Within r2SCAN+rVV10 with HSE06 band edges, a ScPd3(111) (Pm-3m) contact on AlF3(0001) (R-3c), coincidence cell 2 (remark: this method failed a lab check: a barrier's change between two metals on one substrate) is found to have an electron Schottky barrier of 3.75 eV and a hole Schottky barrier of 7.00 eV.
a Ti3Al(10-10) (P6_3/mmc) contact on GeTe(100) (Fm-3m), coincidence cell 2 was studied in r2SCAN+rVV10 with HSE06 band edges (remark: this method failed a lab check: a barrier's change between two metals on one substrate), where its electron Schottky barrier equals 0.0891 eV and its hole Schottky barrier equals 0.192 eV.
Ag(111)/HfO2(111) (baddeleyite structure) was studied in r2SCAN+rVV10 with HSE06 band edges, where its electron Schottky barrier equals 1.80 eV.
an Au(110) (Fm-3m) contact on CaMnO3(100) (Pnma) was studied in r2SCAN+rVV10 with HSE06 band edges (remark: this method failed a lab check: a barrier's change between two metals on one substrate), where its electron Schottky barrier equals 0.232 eV and its hole Schottky barrier equals 1.68 eV.
P4/nmm TaMoN(001) on Fm-3m SrSe(100) was studied in r2SCAN+rVV10 with HSE06 band edges (remark: this method failed a lab check: a barrier's change between two metals on one substrate), where its electron Schottky barrier equals 0.136 eV and its hole Schottky barrier equals 2.80 eV.
P6/mmm YGa2(0001) on 6H SiC(0001)B was studied in r2SCAN+rVV10 with HSE06 band edges (remark: this method failed a lab check: a barrier's change between two metals on one substrate), where its electron Schottky barrier equals 0.928 eV and its hole Schottky barrier equals 1.99 eV.
Within r2SCAN+rVV10 with HSE06 band edges, I4/m Nb4N5(100) on P63mc InN(0001)A (remark: this method failed a lab check: a barrier's change between two metals on one substrate) is found to have an electron Schottky barrier of -0.785 eV and a hole Schottky barrier of 1.47 eV.
a Cr3Si(100) (Pm-3n) contact on TbN(100) (Fm-3m) was studied in r2SCAN+rVV10 with HSE06 band edges (remark: this method failed a lab check: a barrier's change between two metals on one substrate; 4f levels left out), where its electron Schottky barrier equals -0.198 eV and its hole Schottky barrier equals 0.927 eV.
Within r2SCAN+rVV10 with HSE06 band edges, a Hf(0001) (P6_3/mmc) contact on Be2C(111) (Fm-3m), coincidence cell 2 (remark: this method failed a lab check: a barrier's change between two metals on one substrate) is found to have an electron Schottky barrier of 0.758 eV and a hole Schottky barrier of 1.15 eV.
Within r2SCAN+rVV10 with HSE06 band edges, a PrMg(110) (Pm-3m) contact on SrTiO3(110) (Pm-3m), coincidence cell 3 (remark: this method failed a lab check: a barrier's change between two metals on one substrate; 4f levels left out) is found to have an electron Schottky barrier of 0.0518 eV and a hole Schottky barrier of 3.28 eV.
a V3B2(100) (P4/mbm) contact on CdZnTe2(100) (P-4m2) [zincblende (110)] was studied in r2SCAN+rVV10 with HSE06 band edges (remark: this method failed a lab check: a barrier's change between two metals on one substrate), where its electron Schottky barrier equals 0.408 eV and its hole Schottky barrier equals 1.12 eV.
a PdAs2(100) (Pa-3) contact on NaLuS2(10-14) (R-3m) was studied in r2SCAN+rVV10 with HSE06 band edges (remark: this method failed a lab check: a barrier's change between two metals on one substrate), where its electron Schottky barrier equals 1.65 eV and its hole Schottky barrier equals 1.59 eV.